compound  symmetry  case  functional  average DOS within approximately ±0.4 eV of the Fermi level [states/eV per atom]
Pt6NiZn2  Fmmm  neutral Pt vacancy (next to 1 Ni, 8 Pt and 3 Zn), 27-atom cell  r²SCAN+SOC  0.830
Ru2Cl5Br  Amm2  Se substituting for Cl (site 1 of 3), 1 in 20  r²SCAN+D3(BJ)  0.670